Ca2InPt2(100) in C2/c, d_slab = 19.3 Å by r2SCAN meta-GGA -> ⟨dNN⟩ 2.777 Å, film thickness measured between the outermost atomic centers 17.74 Å, minimum nearest-neighbour distance 2.619 Å